First-principles data

[rev-vdW-DF2//r2SCAN+rVV10] amorphous InGaZnO4 with 6.9 OH per nm², reaction O-H* + O-WCl4* → (O)2WCl3* + HCl (later ligand exchange; following O-H* + WCl5 → O-WCl4* + HCl; the grafted W is bonded to one O and one OH of the surface), 1.16 nm² cell (remark: r2SCAN+rVV10 missed its lab check on barriers; charge probably enters the slab's conduction band, so it's sensitive to the k-mesh and method; may be largely strain; one patch of a glass that a learned potential made; other bonds change too; the reference surface relaxed to a lower form; the saddle covers only part of the step; the starting fragment isn't quite the equation's): overall barrier height, largest energy difference between any state and a later, higher one, counting desorption = 0.76 eV
[r2SCAN+rVV10 on rescaled rev-vdW-DF2 geometries] inward diffusion of O at the Si/Ti-terminated TiSi(210) surface, axes b < c < a, the most weakly bound atom of an adsorbed layer of 10.3 O atoms/nm² (10 per cell), with the others left on the surface, from its most stable site up to 2.15 Å deep to that 2.15 to 4.3 Å deep (remark: not checked against measurements): overall energy barrier without zero-point correction = 3.05 eV
[HSE06-D3(BJ)//r2SCAN+rVV10 with a ωB97M-V cluster correction] amorphous SiO2 surface with 1.4 free OH/nm², etch step (*O)3SiF + HF(g) + NH3(g) → (*O)2SiF2 + *OH + NH3(g) (HF breaking the Si-O back bond, with NH3 as the proton's relay), reacting Si: initial d(Si-F) = 1.58 Å, d(Si-O) = 1.62, 1.64, 1.66 Å, 1.66 Å bond broken, 1.45 nm² supercell (remark: r2SCAN+rVV10 missed its lab check on barriers; a barrierless path may exist; a higher saddle may lie on the way; one patch of a glass that a learned potential made; one site of one small amorphous model; other bonds change too; the saddle covers only a later part of the step; the surface is metastable, as it has a lower form): overall activation barrier including desorption (largest uphill energy difference from any state to a later one) = 0.53 eV
[RPBE//r2SCAN+rVV10] fluorinated (-111)-oriented slab of monoclinic HfO2 with 18.3 × 10¹⁴ fluorine atoms per cm², ligand transfer F* + Ga(CH3)3 → CH3* + GaF(CH3)2, which hands CH3 to a top Hf atom (originally bonded to 5 F and 3 O), surface unit cell of 1.31 nm² (remark: r2SCAN+rVV10 missed its lab check on barriers; a lower path may exist; a more strongly bound state lies off this path; the starting site has a lower form; the surface is metastable, as it has a lower form): maximum energy climb along the path through desorption, from any state to a later one = 1.15 eV
[r2SCAN+rVV10 on rescaled rev-vdW-DF2 geometries] inward transport of nitrogen atoms at the (110)-oriented tungsten surface, N overlayer of areal density 10.5 nm⁻² (6 atoms per cell), most weakly held atom penetrating from its optimal site no more than 2.15 Å beneath the surface to its optimal site 2.15 to 4.3 Å beneath it, remainder left adsorbed (remark: not checked against measurements): overall energy barrier without zero-point correction = 2.23 eV
[BEEF-vdW on rescaled rev-vdW-DF2 geometries] inward diffusion of O at the Ru(10-10) surface, the most weakly bound atom of an adsorbed layer of 10.1 O atoms/nm² (7 per cell), with the others left on the surface, from its most stable site up to 2.15 Å deep to that 2.15 to 4.3 Å deep (remark: not checked against measurements; the saddle leads to a state with another adatom moved): overall energy barrier without zero-point correction = 1.92 eV
[RPBE on rescaled rev-vdW-DF2 geometries] F penetration into CoSi2(110) (Co/Si termination), weakest-bound atom of a 4.9 atoms/nm² F adlayer (4 per supercell), from its preferred adsorption site to its preferred subsurface site in the top 2.15 Å, others still adsorbed (remark: not checked against measurements): overall energy barrier without zero-point correction = 4.25 eV
[r2SCAN+rVV10 on rescaled rev-vdW-DF2 geometries] inward transport of hydrogen atoms at the (111)-oriented molybdenum surface, H overlayer of areal density 15.5 nm⁻² (8 atoms per cell), most weakly held atom penetrating from its optimal site no more than 2.15 Å beneath the surface to its optimal site 2.15 to 4.3 Å beneath it, remainder left adsorbed (remark: not checked against measurements; the saddle leads to a state with another adatom moved): overall energy barrier without zero-point correction = 0.33 eV